When Cu6 Hf1 Ni4 Zr1 (space group Immm) is calculated with PBEsol, the heat of formation is -0.19 eV/atom. We ran LDA on a substitutional Pb impurity at the Sb site in a sheet of Sb2 Te3 (12.5% Pb) (remark: doubtful) and found that its WF is 5.19 eV. We ran DD-PBE0 on In3Ga2Al3As8 (space group P222) and found that its calculated largest spacing between adjacent energy levels near the Fermi level is 1.081 eV and its calculated HOMO-LUMO gap is 1.081 eV. When CaY2Zn2 (space group P4/mbm) is calculated with PBEsol, the density of electronic states g(E) within roughly 0.2 eV on either side of the Fermi level is 1.221 states/eV per atom, the Hill shear modulus is 18.04 GPa, the Hill Young's modulus EH is 48.05 GPa, the elastic constant C11 is 70.37 GPa, the elastic constant C12 is 42.58 GPa and the elastic constant C13 is 36.66 GPa. When the (10-10) surface of Ca3 Mg4 Y2 (space group P-3m1) (9.5 Å film) is calculated with PET-OMAD-S (machine-learned potential), the γ_surf is 0.75 J m-2. When Ti3TaNb (space group C2/m) is calculated with PBEsol, the heat of formation is 0.05 eV/atom. When Co2 Ge1 La1 Sc1 Si1 (space group Imm2) is calculated with r2SCAN, the Debye temperature from elastic constants is 326.1 K. When a neutral O vacancy (next to 1 Zn) in Na2CaZn2O4 (space group C2/m) (27-atom cell, from the pure elements) is calculated with r2SCAN-L (remark: doubtful: it includes the strain energy of another functional's geometry), the ΔEf is 4.43 eV. We ran LMBJ on NaCu3ZrTe2S2 (space group Cmm2) and found that its calculated E_gap is 1.70 eV. When a substitutional Hg impurity at the Al site (next to 9 Al and 3 Cu) in Ag3 Al3 Cu2 (space group R3m) (1 in 12) is calculated with LDA (remark: doubtful: it includes the strain energy of another functional's geometry), the substitution energy E_sub is 0.63 eV. When a neutral vacant In site (site 2 of 2) in In2 N8 Sc3 Y3 (space group Pm) (32-atom cell) is calculated with r2SCAN+D3(BJ)-ATM (remark: doubtful: the moment doesn't fit the electron count, so bands are partly filled on this k-mesh), the calculated largest spacing between adjacent energy levels near the Fermi level is 0.488 eV and the calculated HOMO-LUMO gap is 0.000 eV. When the (100) surface of H1 Rb1 S1 (space group Cmcm) (9.8 Å film) is calculated with HSE06, the calculated E_gap is 4.00 eV. When the (100) surface of Ga2 Mo1 Ti3 (space group Cmmm) (6.4 Å film) is calculated with SG4, the calculated E_gap is 0.00 eV. We ran vdW-DF2 on the (11-20) surface of Fr1 Sc1 Se2 (space group P63/mmc) (8.0 Å film) (remark: doubtful: it includes the strain energy of another functional's geometry) and found that its γ_surf is 0.27 J m-2. When the (101) surface of Ce1 Ni1 Sb2 (space group P4/nmm) (11.8 Å film) is calculated with PBEsol, the avg. NN distance rNN is 2.704 Å, the vertical distance between the film's topmost and bottommost nuclei is 11.28 Å and the minimum interatomic distance is 2.465 Å. When the (100) surface of Au2 Bi1 Sn1 (space group Pmmn) (8.8 Å film) is calculated with PET-OMAD-S (machine-learned potential), the γ_surf is 0.69 J m-2. When a substitutional Zr impurity at the Nb site (site 1 of 2) in Nb3 S4 (space group P-3m1) (1 in 12) is calculated with r2SCAN (remark: doubtful: it includes the strain energy of another functional's geometry), the substitution energy E_sub is -1.40 eV. When a substitutional Ag impurity at the Ni site (12-fold site) in Ni5 Si1 Ti1 (space group P4/mmm) (1 in 20) is calculated with r2SCAN, the length of lattice vector a is 3.662 Å, the lattice constant c is 6.252 Å, the ⟨dNN⟩ (dopant site, 12-fold coordination) is 2.615 Å and the relative change in mean atomic volume is 2.306 %. We ran LDA on Al1 Ga1 S1 Se1 (space group P3m1) and found that its harmonic mean of the directional hole effective masses is 0.387 m0, its Hill shear modulus is 18.95 GPa, its Hill Young's modulus EH is 47.73 GPa, its elastic constant C11 is 109.5 GPa and its elastic constant C12 is 29.10 GPa. We ran MEAM (force field) on the (100) surface of Al1 Pd2 (space group Pnma) (5.4 Å film) and found that its γ_surf is 1.52 J m-2. We ran r2SCAN on Ba1 Nb4 O15 Pb2 Sr2 (space group P3m1) and found that its cell volume per atom is 13.7 Å³ per atom. When Mn3Rh2Pt (space group P-3m1) is calculated with vdW-DF2, the total magnetic moment per atom is 2.18 Bohr magnetons per atom. When the (110) surface of Ge1 Si3 (space group I-42d) (11.6 Å film, hydrogen-capped) is calculated with HSEsol+SOC, the calculated E_gap is 1.51 eV. We ran PET-OMat-S (machine-learned potential) on neutral antisite Ga on the P sublattice in CuPt-ordered Ga2PAs (space group R3m) (28-atom cell, from the pure elements) and found that its ΔEf is 2.15 eV.